First-principles data

crystal	space group	system	theory	remark	highest-frequency Γ mode without LO–TO splitting [1/cm]
CdAgBi	P6_3mc	-	r2SCAN	without LO-TO splitting	115
TaNb3AsBi3	Pmm2	under uniaxial strain of -2.4% in the [010] direction	PBEsol	without LO-TO splitting	237